Relaxed structures from a DFT study of SiH3CH3 adsorbed on Si-terminated TaSi2(10-12) precovered with 6.5 I per nm²

They can include metastable forms and reference structures, such as a clean host or a free molecule. Learned potentials proposed many of the starting structures, and made any amorphous part.

A slab (CH6I10Si61Ta27), relaxed in rev-vdW-DF2 with the first 45 atoms held:
105
Lattice="14.3049 0 0 -4.6427 10.6756 0 0 0 27.5" pbc="T T F"
Si 10.787 1.638 6
Si 6.519 2.264 6.038
Si -0.298 5.197 6
Si 9.74 5.822 6.038
Si 2.923 8.755 6
Si -1.344 9.381 6.038
Si 13.721 0.529 6.488
Si 2.636 4.087 6.488
Si 5.857 7.646 6.488
Ta 8.317 0.564 6.88
Si 4.068 1.101 6.86
Ta 11.538 4.123 6.88
Si 7.289 4.66 6.86
Ta 0.454 7.681 6.88
Si 10.509 8.218 6.86
Ta 0.257 3.004 7.31
Ta 3.478 6.563 7.31
Ta 6.698 10.121 7.31
Ta 1.67 0.107 7.74
Ta 4.891 3.665 7.74
Ta 8.112 7.224 7.74
Si 9.069 3.049 7.759
Si -2.015 6.607 7.759
Si 1.205 10.166 7.759
Si 12.182 1.921 8.132
Si 1.098 5.48 8.132
Si 4.319 9.038 8.132
Si 6.761 2.045 8.581
Si 2.493 2.671 8.62
Si 9.981 5.604 8.581
Si 5.714 6.229 8.62
Si -1.103 9.162 8.581
Si 8.935 9.788 8.62
Si 9.695 0.936 9.069
Si -1.389 4.494 9.069
Si 1.831 8.053 9.069
Si 0.042 1.508 9.442
Si 3.263 5.067 9.442
Si 6.483 8.625 9.442
Ta 4.291 0.971 9.461
Ta 7.512 4.53 9.461
Ta 10.733 8.088 9.461
Ta 10.536 3.411 9.891
Ta -0.548 6.97 9.891
Ta 2.672 10.528 9.891
Ta 11.955 0.528 10.276
Si 5.057 3.467 10.298
Ta 0.858 4.087 10.275
Si 8.263 6.999 10.323
Ta 4.096 7.644 10.298
Si -2.811 10.556 10.318
Si 8.196 2.318 10.684
Si 11.396 5.877 10.692
Si 0.319 9.423 10.684
Si 12.765 3.093 11.142
Si 1.707 6.613 11.144
Si 4.92 10.198 11.138
Si 2.572 2.399 11.171
Si 9.087 9.547 11.225
Si 5.892 6.039 11.294
Si 5.742 1.283 11.681
Si 8.899 4.903 11.721
Si -2.197 8.438 11.759
Ta 0.22 1.411 11.98
Ta 6.704 8.533 11.997
Ta 3.487 4.957 12.085
Si 10.394 1.886 12.206
Si -0.661 5.428 12.191
Si 2.541 9.003 12.164
Ta 3.315 0.198 12.441
Ta 6.528 3.78 12.37
Ta 9.735 7.35 12.407
Ta 7.956 0.837 12.811
Ta 11.151 4.39 12.815
Ta 0.088 7.943 12.811
Si 12.22 0.399 12.895
Si 4.148 2.586 12.921
Si 1.126 3.92 12.928
Si 4.372 7.603 12.947
Si -3.701 9.915 13.094
Si 7.404 6.299 13.294
Si 8.779 3.177 13.527
Si -2.252 6.675 13.507
Si 0.974 10.249 13.522
Si -1.127 2.963 13.732
Si 5.363 10.157 13.747
Si 2.183 6.682 13.764
I 4.888 4.193 14.727
I 9.609 8.689 15.067
I 2.831 0.862 15.234
I 6.863 0.518 15.528
I 10.102 4.028 15.529
I -0.954 7.551 15.524
I 7.037 6.471 15.89
I -0.627 2.623 16.202
I 5.907 10.21 16.233
I 2.649 6.616 16.296
H 2.536 3.405 17.63
H 5.557 2.826 17.728
C 2.927 3.077 18.605
H 2.769 1.991 18.688
H 4.967 4.976 18.654
Si 4.745 3.504 18.787
H 2.332 3.569 19.387
H 5.268 3.064 20.115

A slab (CH6I10Si61Ta27), relaxed in rev-vdW-DF2 with the first 45 atoms held:
105
Lattice="14.3049 0 0 -4.6427 10.6756 0 0 0 27.5" pbc="T T F"
Si 10.787 1.638 6
Si 6.519 2.264 6.038
Si -0.298 5.197 6
Si 9.74 5.822 6.038
Si 2.923 8.755 6
Si -1.344 9.381 6.038
Si 13.721 0.529 6.488
Si 2.636 4.087 6.488
Si 5.857 7.646 6.488
Ta 8.317 0.564 6.88
Si 4.068 1.101 6.86
Ta 11.538 4.123 6.88
Si 7.289 4.66 6.86
Ta 0.454 7.681 6.88
Si 10.509 8.218 6.86
Ta 0.257 3.004 7.31
Ta 3.478 6.563 7.31
Ta 6.698 10.121 7.31
Ta 1.67 0.107 7.74
Ta 4.891 3.665 7.74
Ta 8.112 7.224 7.74
Si 9.069 3.049 7.759
Si -2.015 6.607 7.759
Si 1.205 10.166 7.759
Si 12.182 1.921 8.132
Si 1.098 5.48 8.132
Si 4.319 9.038 8.132
Si 6.761 2.045 8.581
Si 2.493 2.671 8.62
Si 9.981 5.604 8.581
Si 5.714 6.229 8.62
Si -1.103 9.162 8.581
Si 8.935 9.788 8.62
Si 9.695 0.936 9.069
Si -1.389 4.494 9.069
Si 1.831 8.053 9.069
Si 0.042 1.508 9.442
Si 3.263 5.067 9.442
Si 6.483 8.625 9.442
Ta 4.291 0.971 9.461
Ta 7.512 4.53 9.461
Ta 10.733 8.088 9.461
Ta 10.536 3.411 9.891
Ta -0.548 6.97 9.891
Ta 2.672 10.528 9.891
Ta 11.955 0.528 10.276
Si 5.058 3.467 10.298
Ta 0.858 4.087 10.275
Si 8.263 6.999 10.323
Ta 4.096 7.644 10.298
Si -2.811 10.556 10.318
Si 8.196 2.317 10.684
Si 11.396 5.877 10.691
Si 0.318 9.423 10.684
Si 12.765 3.093 11.142
Si 1.707 6.613 11.144
Si 4.919 10.199 11.138
Si 2.572 2.399 11.17
Si 9.087 9.548 11.225
Si 5.891 6.04 11.296
Si 5.741 1.284 11.682
Si 8.9 4.902 11.719
Si -2.197 8.438 11.758
Ta 0.22 1.412 11.98
Ta 6.704 8.534 11.997
Ta 3.488 4.956 12.084
Si 10.394 1.887 12.208
Si -0.662 5.427 12.191
Si 2.54 9.004 12.162
Ta 3.315 0.198 12.441
Ta 6.53 3.78 12.37
Ta 9.734 7.35 12.407
Ta 7.955 0.837 12.812
Ta 11.152 4.392 12.814
Ta 0.087 7.942 12.809
Si 12.221 0.4 12.895
Si 4.148 2.587 12.922
Si 1.127 3.921 12.927
Si 4.371 7.606 12.949
Si -3.701 9.915 13.093
Si 7.403 6.3 13.291
Si 8.778 3.178 13.531
Si -2.251 6.676 13.506
Si 0.972 10.246 13.52
Si -1.126 2.968 13.734
Si 5.367 10.164 13.748
Si 2.182 6.676 13.766
I 4.899 4.187 14.729
I 9.61 8.689 15.066
I 2.825 0.862 15.237
I 6.866 0.489 15.529
I 10.095 4.05 15.525
I -0.958 7.555 15.523
I 7.008 6.513 15.881
I -0.624 2.639 16.204
I 5.914 10.252 16.235
I 2.63 6.582 16.302
H 7.298 3.334 17.352
H 4.345 2.571 17.746
H 4.495 4.294 18.176
C 4.757 3.272 18.488
Si 6.615 3.066 18.655
H 6.956 1.67 19.068
H 4.258 3.076 19.448
H 7.169 4.012 19.67

A slab (CH6I10Si61Ta27), relaxed in rev-vdW-DF2 with the first 45 atoms held:
105
Lattice="14.3049 0 0 -4.6427 10.6756 0 0 0 27.5" pbc="T T F"
Si 10.787 1.638 6
Si 6.519 2.264 6.038
Si -0.298 5.197 6
Si 9.74 5.822 6.038
Si 2.923 8.755 6
Si -1.344 9.381 6.038
Si 13.721 0.529 6.488
Si 2.636 4.087 6.488
Si 5.857 7.646 6.488
Ta 8.317 0.564 6.88
Si 4.068 1.101 6.86
Ta 11.538 4.123 6.88
Si 7.289 4.66 6.86
Ta 0.454 7.681 6.88
Si 10.509 8.218 6.86
Ta 0.257 3.004 7.31
Ta 3.478 6.563 7.31
Ta 6.698 10.121 7.31
Ta 1.67 0.107 7.74
Ta 4.891 3.665 7.74
Ta 8.112 7.224 7.74
Si 9.069 3.049 7.759
Si -2.015 6.607 7.759
Si 1.205 10.166 7.759
Si 12.182 1.921 8.132
Si 1.098 5.48 8.132
Si 4.319 9.038 8.132
Si 6.761 2.045 8.581
Si 2.493 2.671 8.62
Si 9.981 5.604 8.581
Si 5.714 6.229 8.62
Si -1.103 9.162 8.581
Si 8.935 9.788 8.62
Si 9.695 0.936 9.069
Si -1.389 4.494 9.069
Si 1.831 8.053 9.069
Si 0.042 1.508 9.442
Si 3.263 5.067 9.442
Si 6.483 8.625 9.442
Ta 4.291 0.971 9.461
Ta 7.512 4.53 9.461
Ta 10.733 8.088 9.461
Ta 10.536 3.411 9.891
Ta -0.548 6.97 9.891
Ta 2.672 10.528 9.891
Ta 11.949 0.531 10.281
Si 5.07 3.472 10.308
Ta 0.858 4.082 10.283
Si 8.259 7.003 10.328
Ta 4.091 7.644 10.299
Si -2.809 10.56 10.305
Si 8.209 2.308 10.697
Si 11.405 5.866 10.713
Si 0.329 9.439 10.677
Si 1.709 6.626 11.131
Si 2.618 2.405 11.19
Si 12.762 3.09 11.157
Si 5.934 6.043 11.238
Si 9.103 9.576 11.245
Si 4.918 10.192 11.156
Si 5.722 1.304 11.647
Si 8.936 4.956 11.724
Si -2.177 8.475 11.703
Ta 0.256 1.419 11.95
Ta 6.696 8.525 12.016
Ta 3.485 4.974 12.073
Si 10.4 1.914 12.233
Si -0.656 5.444 12.228
Si 2.504 9.033 12.155
Ta 3.373 0.205 12.374
Ta 6.54 3.81 12.371
Ta 9.768 7.387 12.388
Ta 0.083 7.987 12.78
Si 12.188 0.343 12.893
Ta 7.934 0.929 12.887
Si 1.109 3.884 12.919
Ta 11.185 4.418 12.933
Si 4.26 7.557 12.934
Si 4.189 2.658 12.966
Si -3.638 9.952 13.106
Si 7.472 6.304 13.295
Si -2.251 6.773 13.479
Si 8.807 3.28 13.615
Si -1.171 2.733 13.713
Si 1.891 6.37 13.727
Si 5.061 9.825 13.749
Si 1.074 10.229 13.707
H 6.567 1.078 14.106
I 5.008 4.832 14.573
I 9.578 8.75 15.037
I 3.32 1.407 15.09
H 8.695 3.39 15.185
I -1.07 7.855 15.448
Si 8.055 1.734 15.462
I 11.23 4.619 15.756
H 6.81 2.435 15.912
I 7.818 5.987 15.975
I -0.581 1.924 16.066
I 5.689 9.138 16.103
I 1.989 5.702 16.221
I 1.81 9.872 16.226
H 10.273 1.56 16.66
C 9.219 1.66 16.948
H 9.083 2.613 17.483
H 8.953 0.83 17.615

A slab (CH6I10Si61Ta27), relaxed in rev-vdW-DF2 with the first 45 atoms held:
105
Lattice="14.3049 0 0 -4.6427 10.6756 0 0 0 27.5" pbc="T T F"
Si 10.787 1.638 6
Si 6.519 2.264 6.038
Si -0.298 5.197 6
Si 9.74 5.822 6.038
Si 2.923 8.755 6
Si -1.344 9.381 6.038
Si 13.721 0.529 6.488
Si 2.636 4.087 6.488
Si 5.857 7.646 6.488
Ta 8.317 0.564 6.88
Si 4.068 1.101 6.86
Ta 11.538 4.123 6.88
Si 7.289 4.66 6.86
Ta 0.454 7.681 6.88
Si 10.509 8.218 6.86
Ta 0.257 3.004 7.31
Ta 3.478 6.563 7.31
Ta 6.698 10.121 7.31
Ta 1.67 0.107 7.74
Ta 4.891 3.665 7.74
Ta 8.112 7.224 7.74
Si 9.069 3.049 7.759
Si -2.015 6.607 7.759
Si 1.205 10.166 7.759
Si 12.182 1.921 8.132
Si 1.098 5.48 8.132
Si 4.319 9.038 8.132
Si 6.761 2.045 8.581
Si 2.493 2.671 8.62
Si 9.981 5.604 8.581
Si 5.714 6.229 8.62
Si -1.103 9.162 8.581
Si 8.935 9.788 8.62
Si 9.695 0.936 9.069
Si -1.389 4.494 9.069
Si 1.831 8.053 9.069
Si 0.042 1.508 9.442
Si 3.263 5.067 9.442
Si 6.483 8.625 9.442
Ta 4.291 0.971 9.461
Ta 7.512 4.53 9.461
Ta 10.733 8.088 9.461
Ta 10.536 3.411 9.891
Ta -0.548 6.97 9.891
Ta 2.672 10.528 9.891
Ta 11.955 0.528 10.276
Si 5.057 3.467 10.298
Ta 0.858 4.087 10.275
Si 8.264 6.999 10.323
Ta 4.096 7.644 10.298
Si -2.811 10.556 10.318
Si 8.196 2.318 10.684
Si 11.396 5.877 10.692
Si 0.319 9.423 10.684
Si 12.765 3.093 11.142
Si 1.707 6.613 11.144
Si 4.92 10.198 11.138
Si 2.572 2.399 11.171
Si 9.087 9.547 11.225
Si 5.892 6.039 11.294
Si 5.742 1.283 11.681
Si 8.899 4.903 11.721
Si -2.197 8.438 11.759
Ta 0.22 1.411 11.98
Ta 6.704 8.533 11.997
Ta 3.487 4.957 12.085
Si 10.394 1.886 12.206
Si -0.661 5.428 12.191
Si 2.541 9.003 12.164
Ta 3.315 0.198 12.441
Ta 6.528 3.781 12.37
Ta 9.735 7.35 12.407
Ta 7.956 0.837 12.81
Ta 11.151 4.391 12.815
Ta 0.088 7.943 12.81
Si 12.22 0.399 12.895
Si 4.148 2.587 12.921
Si 1.126 3.92 12.928
Si 4.373 7.603 12.946
Si -3.701 9.915 13.093
Si 7.405 6.299 13.294
Si 8.779 3.177 13.527
Si -2.251 6.675 13.507
Si 0.974 10.25 13.522
Si -1.127 2.963 13.732
Si 5.363 10.157 13.747
Si 2.184 6.683 13.764
I 4.889 4.193 14.727
I 9.609 8.689 15.067
I 2.831 0.863 15.234
I 6.863 0.518 15.528
I 10.102 4.028 15.529
I -0.954 7.551 15.524
I 7.037 6.472 15.89
I -0.628 2.622 16.202
I 5.907 10.21 16.233
I 2.652 6.622 16.295
H 2.536 3.416 17.606
H 5.548 2.801 17.734
C 2.914 3.093 18.588
H 4.978 4.966 18.639
H 2.74 2.011 18.682
Si 4.736 3.498 18.782
H 2.319 3.603 19.359
H 5.242 3.062 20.117

A slab (CH6I10Si61Ta27), relaxed in rev-vdW-DF2 with the first 45 atoms held:
105
Lattice="14.3049 0 0 -4.6427 10.6756 0 0 0 27.5" pbc="T T F"
Si 10.787 1.638 6
Si 6.519 2.264 6.038
Si -0.298 5.197 6
Si 9.74 5.822 6.038
Si 2.923 8.755 6
Si -1.344 9.381 6.038
Si 13.721 0.529 6.488
Si 2.636 4.087 6.488
Si 5.857 7.646 6.488
Ta 8.317 0.564 6.88
Si 4.068 1.101 6.86
Ta 11.538 4.123 6.88
Si 7.289 4.66 6.86
Ta 0.454 7.681 6.88
Si 10.509 8.218 6.86
Ta 0.257 3.004 7.31
Ta 3.478 6.563 7.31
Ta 6.698 10.121 7.31
Ta 1.67 0.107 7.74
Ta 4.891 3.665 7.74
Ta 8.112 7.224 7.74
Si 9.069 3.049 7.759
Si -2.015 6.607 7.759
Si 1.205 10.166 7.759
Si 12.182 1.921 8.132
Si 1.098 5.48 8.132
Si 4.319 9.038 8.132
Si 6.761 2.045 8.581
Si 2.493 2.671 8.62
Si 9.981 5.604 8.581
Si 5.714 6.229 8.62
Si -1.103 9.162 8.581
Si 8.935 9.788 8.62
Si 9.695 0.936 9.069
Si -1.389 4.494 9.069
Si 1.831 8.053 9.069
Si 0.042 1.508 9.442
Si 3.263 5.067 9.442
Si 6.483 8.625 9.442
Ta 4.291 0.971 9.461
Ta 7.512 4.53 9.461
Ta 10.733 8.088 9.461
Ta 10.536 3.411 9.891
Ta -0.548 6.97 9.891
Ta 2.672 10.528 9.891
Ta 11.95 0.526 10.284
Si 5.048 3.457 10.336
Ta 0.867 4.074 10.275
Si 8.277 7.009 10.3
Ta 4.089 7.636 10.32
Si -2.79 10.58 10.322
Si 8.197 2.312 10.7
Si 11.396 5.875 10.707
Si 0.294 9.448 10.677
Si 4.927 10.241 11.141
Si 12.773 3.097 11.158
Si 5.858 5.995 11.247
Si 1.705 6.65 11.199
Si 9.153 9.59 11.212
Si 2.684 2.442 11.251
Si 5.7 1.351 11.68
Si 8.947 4.938 11.724
Si -2.179 8.497 11.703
Ta 6.76 8.586 11.935
Ta 0.258 1.427 11.972
Ta 3.43 4.948 12.02
Si 2.409 9.023 12.091
Si 10.439 1.923 12.16
Si -0.714 5.426 12.176
Ta 3.387 0.238 12.421
Ta 6.616 3.789 12.386
Ta 9.769 7.396 12.369
Ta 0.044 7.99 12.789
Si 12.222 0.383 12.893
Ta 7.982 0.891 12.897
Si 1.08 3.776 12.893
Ta 11.192 4.43 12.925
Si 4.468 8.12 12.889
Si 7.449 6.391 13.041
Si 4.276 2.803 13.118
Si -3.65 9.945 13.132
Si -2.276 6.781 13.484
Si 8.917 3.192 13.593
Si 13.007 2.68 13.743
Si 1.081 10.205 13.724
Si 1.278 5.959 13.81
Si 5.432 10.148 13.834
H 6.62 0.955 14.137
I 3.851 6.351 14.616
I 9.487 8.65 15.035
I 3.389 1.485 15.147
H 8.987 3.12 15.202
I 6.994 5.083 15.176
I -1.174 7.981 15.444
Si 8.21 1.612 15.475
I 11.023 4.787 15.796
H 6.963 2.293 15.949
I 13.355 1.691 16.088
I 5.915 9.098 16.137
I 0.994 4.987 16.218
I 1.889 9.717 16.213
H 10.384 1.447 16.768
C 9.314 1.49 17.005
H 9.045 0.627 17.627
H 9.117 2.417 17.567

A slab (CH6I10Si61Ta27), relaxed in rev-vdW-DF2 with the first 45 atoms held:
105
Lattice="14.3049 0 0 -4.6427 10.6756 0 0 0 27.5" pbc="T T F"
Si 10.787 1.638 6
Si 6.519 2.264 6.038
Si -0.298 5.197 6
Si 9.74 5.822 6.038
Si 2.923 8.755 6
Si -1.344 9.381 6.038
Si 13.721 0.529 6.488
Si 2.636 4.087 6.488
Si 5.857 7.646 6.488
Ta 8.317 0.564 6.88
Si 4.068 1.101 6.86
Ta 11.538 4.123 6.88
Si 7.289 4.66 6.86
Ta 0.454 7.681 6.88
Si 10.509 8.218 6.86
Ta 0.257 3.004 7.31
Ta 3.478 6.563 7.31
Ta 6.698 10.121 7.31
Ta 1.67 0.107 7.74
Ta 4.891 3.665 7.74
Ta 8.112 7.224 7.74
Si 9.069 3.049 7.759
Si -2.015 6.607 7.759
Si 1.205 10.166 7.759
Si 12.182 1.921 8.132
Si 1.098 5.48 8.132
Si 4.319 9.038 8.132
Si 6.761 2.045 8.581
Si 2.493 2.671 8.62
Si 9.982 5.604 8.581
Si 5.714 6.229 8.62
Si -1.103 9.162 8.581
Si 8.935 9.788 8.62
Si 9.695 0.936 9.069
Si -1.389 4.494 9.069
Si 1.831 8.053 9.069
Si 0.042 1.508 9.442
Si 3.263 5.067 9.442
Si 6.483 8.625 9.442
Ta 4.291 0.971 9.461
Ta 7.512 4.53 9.461
Ta 10.733 8.088 9.461
Ta 10.536 3.411 9.891
Ta -0.548 6.97 9.891
Ta 2.672 10.528 9.891
Ta 11.954 0.524 10.274
Si 5.061 3.457 10.31
Ta 0.864 4.088 10.279
Si 8.266 7 10.323
Ta 4.093 7.636 10.283
Si -2.799 10.568 10.325
Si 8.185 2.314 10.692
Si 11.394 5.876 10.694
Si 0.316 9.431 10.691
Si 12.77 3.091 11.142
Si 1.697 6.633 11.137
Si 4.915 10.186 11.137
Si 2.611 2.411 11.194
Si 9.094 9.55 11.232
Si 5.874 6.021 11.319
Si 5.696 1.319 11.739
Si 8.89 4.898 11.74
Si -2.197 8.454 11.769
Ta 0.233 1.419 11.979
Ta 3.472 4.949 11.993
Ta 6.707 8.527 11.991
Si 10.403 1.876 12.2
Si -0.666 5.42 12.186
Si 2.547 8.986 12.161
Ta 6.524 3.769 12.417
Ta 9.735 7.347 12.409
Ta 3.318 0.223 12.467
Ta 7.962 0.807 12.815
Ta 11.157 4.387 12.815
Ta 0.088 7.934 12.804
Si 12.234 0.396 12.889
Si 1.136 3.919 12.92
Si 4.367 7.518 12.932
Si 4.138 2.699 13.076
Si -3.695 9.926 13.111
Si 7.376 6.303 13.311
Si 8.796 3.148 13.529
Si -2.246 6.679 13.503
Si 0.982 10.228 13.525
Si -1.135 2.95 13.739
Si 2.115 6.52 13.732
Si 5.393 10.158 13.736
I 5.404 3.601 15.101
I 9.602 8.678 15.063
I 2.828 0.744 15.274
I 6.996 0.239 15.546
I 10.067 4.085 15.528
I -0.947 7.541 15.524
I 6.902 6.589 15.839
I -0.602 2.646 16.201
I 2.584 6.163 16.209
I 6 10.345 16.216
H 2.504 3.049 17.668
H 5.279 1.825 18.227
H 5.193 4.225 18.512
C 2.758 2.892 18.727
H 2.338 1.924 19.038
Si 4.615 2.929 18.988
H 2.264 3.682 19.311
H 4.957 2.769 20.432
